[r²SCAN+rVV10] a 2-atom Co cluster on TiN(111), with a full layer of F in the places of the next N, lowest flat-lying form (remark: an idealized termination): shortest Co-Co distance within the cluster = 2.14 Å, shortest distance to a surface F atom = 2.11 Å, net Bader charge on the cluster = 0.52 e, net Hirshfeld spin moment on the cluster = 4.5 μB, adhesion energy against the free cluster frozen in this shape (positive if bound) = 0.58 eV
[r²SCAN+rVV10] adsorbed cobalt cluster of 5 atoms on single-layer MoSe₂, most stable 3D or vertical isomer: shortest Co-Co distance within the cluster = 2.25 Å, shortest distance to a surface Se atom = 2.26 Å, net Bader charge on the cluster = 0.79 e, net Hirshfeld spin moment on the cluster = 9.1 μB, adhesion energy against the free cluster frozen in this shape (positive if bound) = 3.57 eV
[r²SCAN+rVV10] Co_5 cluster on a 1T-HfS₂ monolayer, energetically preferred flat adsorption geometry (remark: the flat form isn't level): shortest Co-Co distance within the cluster = 2.31 Å, shortest distance to a surface S atom = 2.15 Å, net Bader charge on the cluster = 1.08 e, net Hirshfeld spin moment on the cluster = 5.9 μB, adhesion energy against the free cluster frozen in this shape (positive if bound) = 9.52 eV